Calculated properties

Pt3Co3Al2 (Pmmm) | r2SCAN+rVV10 | mean density of states in a window of roughly ±0.2 eV centred on E_F 0.502 states/eV per atom | spin polarization P close to the Fermi level -61.12 % | largest atomic spin magnetic moment 1.834 Bohr magnetons
A-type Pu2O3, +2.4% [11-20] uniaxial strain | r2SCAN+SOC (remark: doubtful) | mean density of states in a window of roughly ±0.2 eV centred on E_F 0.873 states/eV per atom
Ir3Mg4 (R-3m) | DFT (LDA) | mean density of states in a window of roughly ±0.2 eV centred on E_F 0.812 states/eV per atom
Pt2Si3 (P6_3/mmc), P = 4 GPa | M06-SX | mean density of states in a window of roughly ±0.2 eV centred on E_F 0.188 states/eV per atom
TiF3Cl (Pm-3m) | DFT-PBEsol (remark: doubtful: the run may have ended in a false, metastable or unconverged electronic or spin state) | mean density of states in a window of roughly ±0.2 eV centred on E_F 0.966 states/eV per atom
MgRePd6 (I4mm) | DFT-r2SCAN | mean density of states in a window of roughly ±0.2 eV centred on E_F 0.765 states/eV per atom
AgCu2 (Cmcm), +4.5% shear strain between [100] and [010] | DFT-PBEsol | mean density of states in a window of roughly ±0.2 eV centred on E_F 0.306 states/eV per atom | E_strained − E_unstrained 5.651 meV/atom | τ_shear 3.006 GPa
FeS (P6_3/mmc) | vdW-DF2 | mean density of states in a window of roughly ±0.2 eV centred on E_F 1.182 states/eV per atom